Q: What does r²SCAN give for amorphous indium zinc oxide (In:Zn = 1:5 in atomic ratio) with interstitial oxygen (charge -2, as an oxide ion, with O bonded to Zn at 1.96 Å, In at 2.13 Å, In at 2.15 Å, Zn at 2.25 Å) (remark: a learned potential made the glass)?
A: The highest defect-mode frequency in the harmonic, fixed-host approximation is 517 cm-1 and the q_Bader of that O is -1.28 e.

Task: estimate the ωB97M-V//PBE0-D3(BJ) result for the gas-phase reaction SiH3N(CH3)2 → SiHN(CH3)2 + H2 (remark: this method missed its lab check on main-group barriers).
Answer: ΔH‡(298 K), single step 253.9 kJ mol⁻¹

Task: estimate the r2SCAN+rVV10 result for the removal of one surface atom as SiBr4(g) on initially bare Si(100), with buckled dimers (p(2×2)), after adsorbing 6.8 Br per nm² (1.18 nm² cell) (remark: not checked against measurements; an upper bound).
Answer: energy of removal at the most favourable site found, using surface ligands where any are needed 6.25 eV

Q: What does HSE06 on r2SCAN geometries give for In_Zn at the (11-20) prismatic stacking fault in ZnO (space group P63mc, #186) (displacement vector 1/2[1-101], charge state +1) (remark: not checked against measurements)?
A: The segregation energy at the site closest to the fault plane (negative = bound) is -0.023 eV.

Task: estimate the scalar-relativistic r2SCAN result for a free pair of neutral nitrogen and phosphorus atoms (projectile: N, target: P at rest, energy: lab frame, scattering: classical, potential: repulsive part, state: lowest found) (remark: not checked against measurements).
Answer: nuclear stopping cross section per target atom at a projectile energy of 145 eV 125 eV Å², nuclear stopping cross section per target atom at a projectile energy of 436 eV 195 eV Å², nuclear stopping cross section per target atom at a projectile energy of 1452 eV 267 eV Å² and nuclear stopping cross section per target atom at a projectile energy of 4357 eV 309 eV Å²

Task: estimate the RPBE//r2SCAN+rVV10 result for the reaction BCl3(g) → BCl2* + Cl* (dissociative adsorption; BCl2 goes to the Ge atom and Cl to the Si atom) at the two atoms of one dimer (bare Si and bare Ge) on otherwise H-passivated Si(001)-2×1 surface (surface supercell of 2.36 nm²) (remark: not checked against measurements).
Answer: reactant adsorption energy (negative if bound) 0.18 eV and overall reaction energy, from the separated reactants to the product -1.19 eV

Task: estimate the RPBE on r2SCAN geometries result for Ti replacing Rh at the coherent twin interface with (111) twin plane in Rh (space group Fm-3m, #225) (remark: not checked against measurements).
Answer: segregation energy at the site closest to the fault plane (negative = bound) -0.056 eV and ΔE_seg (most favorable site near the fault, negative = segregation favored) -0.102 eV

Q: What does RPBE//r2SCAN+rVV10 give for the removal of one surface atom as CF(g) on clean C(100)-(2×1) surface of diamond, with symmetric dimers, after uptake of 7.9 F atoms/nm² (cell area 1.01 nm²) (remark: not checked against measurements; an upper bound; its electronic state is in doubt; r2SCAN+rVV10's magnetism here may be an artefact)?
A: The energy of removal at the most favourable site found, using surface ligands where any are needed is 7.76 eV.

Q: What does CCSD(T)//PBE0-D3(BJ) give for the gas-phase reaction Si(OiPr)4 + H2O → Si(OH)(OiPr)3 + iPrOH (remark: not checked against measurements)?
A: The heat of reaction at 298 K (ΔH, negative if exothermic) is 10.7 kJ mol⁻¹.

Task: estimate the r2SCAN+rVV10 result for H adsorbed on clean NiAl(110), coverage 1.1 nm⁻² (cell area 0.92 nm²).
Answer: mean Bader charge (added H bonded to 1 Al and 2 Ni) -0.44 e, mean H-Ni bond length (added H bonded to 1 Al and 2 Ni) 1.673 Å and mean H-Al bond length (added H bonded to 1 Al and 2 Ni) 2.037 Å

Q: What does transition-state theory on ωB97M-V//r2SCAN+rVV10 give for the reaction N-MoCl4* + NH3 → N-MoCl3(NH2)* + HCl (co-reactant's ligand exchange; following N-H* + MoCl5 → N-MoCl4* + HCl; the grafted Mo is bonded to one N of the surface; one surface proton has also moved) on β-Si3N4(0001) with 6.0 surface NH2 and 6.0 surface NH species per square nanometre (surface supercell of 1.50 nm²) (remark: r2SCAN+rVV10 missed its lab check on barriers; the products lie above the transition state)?
A: The log₁₀ of the first-order rate constant for reaction from the adsorbed state, in s⁻¹, at 400 °C is 4.2.

Q: What does RPBE//rev-vdW-DF2 give for C54 TiSi2 (space group Fddd) (remark: not checked against measurements)?
A: The ΔfG at T = 200 °C within the harmonic approximation is -0.514 eV per atom, the ΔfG at T = 300 °C within the harmonic approximation is -0.512 eV per atom and the ΔfG at T = 400 °C within the harmonic approximation is -0.510 eV per atom.

Q: What does HSE06-D3//r2SCAN+rVV10 give for SiHMe3 adsorbed on fluorinated monoclinic ZrO2(-111), with 18.0 F per nm² (associative (non-dissociative) adsorption at 0.75 nm⁻²) (remark: not checked against measurements; the surface is metastable, as it has a lower form; a bond of the surface opens)?
A: The adsorption energy E_ads (negative = exothermic) is -0.98 eV.

Q: What does r2SCAN+rVV10 give for Ce dopant on the Hf site at the 180° (100) domain wall in orthorhombic Pca2_1 HfO2 (DW type: tetragonal pattern conserved with no polar-layer offset, charge: 0, defect position in nonpolar parent cell: (0, 0, 0), DW area per defect: 51 Å², DW motion: O stays in its cation tetrahedron) (remark: not checked against measurements; depends on the cell's width)?
A: The Eb of the pristine domain wall (same wall area) is 0.308 eV.

Task: estimate the LC-ωPBE-D3(BJ)/SMD//B3LYP-D4 result for the HF2⁻ pathway for Si–O cleavage of the SiO_xN_y model cluster Si(NH2)2(OH)-OSiH3 in water (3 extra explicit H2O, [etchant] = 1 M, associative pathway) (remark: this method missed its lab check).
Answer: Gibbs energy of the third reaction intermediate (adduct) minus the summed Gibbs energies of the individual reactants at 25 °C -36.5 kJ mol⁻¹, ΔG(isolated reactants → Si–O cleavage TS4) at 25 °C 36.9 kJ mol⁻¹ and Gibbs energy ΔG of the post-reactive complex relative to the reactants at infinite separation (25 °C) -22.4 kJ mol⁻¹

Task: estimate the r2SCAN ΔSCF on r2SCAN+rVV10 geometries result for a Si atom (bonded to 2 H and 2 I, and to O of the surface) of intact adsorbed SiH2I2 on Ru(0001)-(2×2) with 0.25 ML of O in hcp sites (adsorption density 0.99 nm⁻²) (remark: its lab check passed, but had no case like this; at best metastable, as a reacted form is lower).
Answer: Si 2p3/2 XPS peak position on a Fermi-referenced binding-energy scale calibrated with one measured line 100.58 eV

Task: estimate the CCSD(T)//PBE0-D3(BJ) result for the gas-phase reaction [InH2Et]2 → 2 InH2Et (remark: not checked against measurements).
Answer: dissociation enthalpy (T = 298 K) 106.0 kJ mol⁻¹

Task: estimate the HSE06 on r2SCAN geometries result for an O atom (bonded to 1 In and 2 Ga; 2.77 Å from the defect) at an O vacancy holding two H (charge 0; as two H on metals; the missing O was bonded to 2 In and 2 Ga; nearest metals Ga at 2.1 Å, In at 2.1 Å, Ga at 2.2 Å, In at 2.5 Å and Ga at 3.3 Å) in amorphous indium-gallium oxide (3:1 In:Ga) (remark: such values missed their lab check; a learned potential made the glass).
Answer: ¹⁷O C_Q 5.41 MHz

Q: What does r2SCAN+rVV10 give for the reaction Hf* + 4 F* + 3 Hhfac(g) → Hf vacancy + HfF(hfac)3(g) + 3 HF(g) at a top Hf atom (originally bonded to 5 F and 1 O) on a-HfO2 with an areal fluorine density of 6.7×10¹⁴ cm⁻² (cell area 1.19 nm²) (remark: this method missed its lab check on which materials etch; one patch of a glass that a learned potential made; the surface is metastable, as it has a lower form)?
A: The energy change of the overall reaction per etched atom is 3.71 eV.

Task: estimate the LAK on r2SCAN geometries result for an O atom (bonded to 4 In; 3.97 Å from the defect) at interstitial H (charge -1; as a hydroxyl; nearest metals In at 2.4 Å, In at 2.5 Å, In at 2.5 Å, In at 2.6 Å and In at 3.1 Å) in amorphous In-Ga-Zn oxide (In:Ga:Zn = 10:1:1) (remark: such values missed their lab check; a learned potential made the glass; it may ionize in a larger cell; metals trap two of the electrons, and in HSE06 such forms are almost never as stable as charge +1; includes a lasting rearrangement of the glass).
Answer: ¹⁷O C_Q 3.37 MHz

Q: What does DD-PBE0 on HSE06 geometries give for the complex formed by a carbon vacancy and a carbon vacancy in beta-SiC (3C polytype, charge +1, spin 1/2, about Cs symmetry, nucleus: Si with 3 C at 1.87 to 1.91 Å and 1 Si at 2.63 Å, with the most spin, mean of 2 alike)?
A: The atomic spin population (Voronoi partitioning) is 0.220 electrons.

Task: estimate the r²SCAN result for polar orthorhombic (Pca21) ZrO2 with Ba on 3.12% of the cation sites and compensating vacancies on 1.56% of the O sites ((001) film at -3% biaxial strain, one quasi-random Zr31BaO63 cell, single domain, axis 1 the long one and 3 along the polarization as counted from fluorite) (remark: not checked against measurements).
Answer: C44 88 GPa, C55 94 GPa and C66 135 GPa

Q: What does r2SCAN+rVV10 give for the band of the bend of OH bonded to Si (mixed with the Si-O stretch of OH bonded to Si; motion of the slab's own bonds; one mode per cell) at the reacting site before the step O-H* + SiMe3(OEt) → O-SiMe3* + EtOH on amorphous SiO2 with 4.1 OH/nm² (simulation cell of 1.5 nm²) (remark: not checked against measurements; one small patch, and a learned potential made the glass; less sure, as it couples to atoms that were held)?
A: The infrared intensity per cell for polarization perpendicular to the surface is 69 km/mol.

Q: What does transition-state theory on rev-vdW-DF2//r2SCAN+rVV10 give for bis(ethylbenzene)molybdenum adsorbed on amorphous Al2O3 with 7.2 OH per nm² (2.22 nm² cell, gas at 10 Pa) (remark: not checked against measurements; one patch of a glass that a learned potential made; the slab has a lower form)?
A: The log10(equilibrium coverage) of the molecularly adsorbed species at 250 °C, as a fraction of sites and with reactions neglected is -5.9.

Task: estimate the r2SCAN+rVV10 result for the 2D heterojunction of monolayer WSe2 and polar α-In2Se3-structured monolayer Ga2Se3 (2×2/√3×√3 interface, twist θ = 30°, polar sheet strained to commensurability, its P toward WSe2, contact on its CN = 4 side) (remark: not checked against measurements).
Answer: valence band maximum relative to the vacuum above (at 0.50 of the way from Γ to K in the supercell's folded zone) -5.226 eV, share of the VBM partial charge density in layer 1 from the bottom 100 %, share of the VBM partial charge density in layer 2 from the bottom 0.00 %, CBM at Γ of the folded supercell Brillouin zone, referenced to the top vacuum level -3.771 eV, proportion of the conduction-band-edge state localised in layer 1 from the bottom 96 % and proportion of the conduction-band-edge state localised in layer 2 from the bottom 4 %

Task: estimate the HSE result for S-substitutional N in freestanding ML 1T-HfS2 (remark: depends on the cell's size; not checked against measurements).
Answer: neutral-defect formation energy versus N2(g) and α-S 2.22 eV

Q: What does HSE06 on r2SCAN+rVV10 geometries give for a N vacancy at the 180° domain wall on (10-10) in wurtzite AlN (IDB* zigzag inversion boundary, net charge +1 on the defect, defect density on the wall 1 per 185 Å², wall moving as a whole flat front) (remark: not checked against measurements; uncorrected for its images' field, which can attract the wall)?
A: The Eb (wall step through the defect, easier direction) is 5.231 eV, the domain-wall step barrier through the defect, harder direction is 5.486 eV, the largest overall uphill energy for the domain wall to get past the defect, easier of the two directions is 6.162 eV and the overall DW propagation barrier across the defect site (harder direction) is 6.172 eV.

Task: estimate the r²SCAN result for an O atom (bonded to 1 In and 3 Zn; to 1 In and 2 Zn without the defect; 2.68 Å from the defect) at interstitial H (charge +1; as a hydroxyl; nearest metals Zn at 2.5 Å, In at 2.7 Å, Zn at 2.7 Å, In at 2.8 Å and Zn at 2.8 Å) in a-In–Ga–Zn–O with cation ratio In:Ga:Zn = 3:1:1 (remark: such values missed their lab check; a learned potential made the glass).
Answer: ¹⁷O C_Q 4.81 MHz and quadrupolar asymmetry 0.20

Task: estimate the rev-vdW-DF2 result for the elementary step SiICH2CHCH2* → CH2CHCH2* + SiI* on NiSi(111) with mixed Ni/Si termination (remark: this method missed its lab check; the surface itself rearranges).
Answer: activation energy from the adsorbed reactant 0.94 eV

Q: What does r2SCAN+rVV10//rev-vdW-DF2 give for the reaction Ni(Me-amd)* + O* → Ni* + CH3NC(CH3)(O)NCH3* on Ni(111) (Me-amd: N,N'-dimethylacetamidinate) (remark: this method puts whole depositions too far uphill)?
A: The reaction energy for separately adsorbed reactants and products is 1.54 eV.

Task: estimate the transition-state theory on r2SCAN+rVV10 (no better than guessing on published processes) result for the initial uptake of tris(dimethylamino)silane after the inhibitor (dimethylamino)trimethylsilane (100 Pa; a layer with a one-molecule gap in each cell wherever it stays) on bare W(110) against amorphous Si3N4 having 4.3 NH2 and 4.3 NH sites per nm² (P_prec = 10 Pa) (remark: this method missed its lab check on sticking probabilities; first steps on ideal surfaces, not a film's selectivity; one patch of a glass that a learned potential made; the reference surface relaxed to a lower form; the slab has a lower form; this approach missed its lab check on selectivity; uptake on W(110) is rough).
Answer: log10[uptake rate on W(110) / uptake rate on Si3N4] at 150 °C 12.7, log10[uptake rate on W(110) / uptake rate on Si3N4] at 250 °C 11.6 and log10[uptake rate on W(110) / uptake rate on Si3N4] at 350 °C 10.8

Task: estimate the r2SCAN+rVV10//rev-vdW-DF2 result for the (111) PtSi surface (space group Pnma, #62) (outer planes as cut: Pt/Pt/Si/Pt at depths of 0.0/0.3/1.1/1.4 Å, axes: 5.7 × 3.6 × 6.0 Å) (remark: not checked against measurements).
Answer: electron work function 5.0 eV
In experiments on PtSi (Pnma), the work function is 4.97 eV.